At the PBEsol on r2SCAN+rVV10 geometries level, rock-salt MgO with 1 Nb for Mg and 3 Li for Mg in 16 formula units (lowest arrangement found, stress-free, space group Fmm2, pseudocubic axes a ≤ b ≤ c) (remark: not checked against measurements) shows a mean Nb Born charge Z* parallel to a of 5.71 e, an average Born dynamical charge of Nb along b of 5.56 e, a mean niobium Born dynamical charge along c of 5.56 e, a mean O Born charge Z* parallel to a of -2.06 e, an average Born dynamical charge of O along b of -2.04 e and a mean oxygen Born dynamical charge along c of -2.04 e.